Computed values

Crystal; System; Method; Remark; Result
PH3/α-Al2O3(1-102), hydroxylated (terminal OH: 4.1 nm⁻², bridging OH: 4.1 nm⁻²); undissociated, 0.82 molecules/nm²; r²SCAN+rVV10; -; "net Bader charge on the adsorbate 0.02 e; vacuum level shift on adsorption -0.35 eV"
bare β-Si3N4(0001); "reaction AlMe2* → AlMe* + Me* (further dissociation; following AlMe3 → AlMe2* + Me*; the grafted Al is bonded to three N and one Si of the surface), simulation cell of area 1.50 nm²"; transition-state theory on RPBE//r²SCAN+rVV10; "not checked against measurements; a ligand had already left the adsorbed group, unlike in the equation; a lower path may exist; the starting fragment isn't quite the equation's"; "log10 of the rate constant of crossing the barrier in s⁻¹ (100 °C) -4.1; log10 of the rate constant of crossing the barrier in s⁻¹ (200 °C) -0.6; log10 of the rate constant of crossing the barrier in s⁻¹ (300 °C) 1.6; log10 of the rate constant of crossing the barrier in s⁻¹ (400 °C) 3.2"